DFT-HSE06 run on Ge2Ni4Si2Zr3 in #12, neutral H_i center, 33-atom supercell, elemental reference states (remark: doubtful: it includes the strain energy of another functional's geometry) finished: formation enthalpy = 0.64 eV